Formula & Case & Theory & Remark & Transition level above valence band of amorphous ZrO2 (+1/0) [eV] & Transition level below conduction band of amorphous ZrO2 (+1/0) [eV] & Transition level above valence band of amorphous Al2O3 (+1/0) [eV] & Transition level below conduction band of amorphous Al2O3 (+1/0) [eV] & Transition level above valence band of amorphous ZrO2 (0/-1) [eV] & Transition level below conduction band of amorphous ZrO2 (0/-1) [eV] \\
\hline
interstitial H near the interface of amorphous ZrO2 on amorphous Al2O3 & 0.6 Å into the amorphous Al2O3 from interface 1, bonded to 1 O at charge +1, bonded to 1 Al + 1 Zr at charge -1 & HSE06 & one site in one model; a metastable level; the H stays a proton, with its electrons on the stack's own atoms; this method missed its lab check & 4.64 & 0.42 & 4.67 & 0.77 & 2.95 & 2.11 \\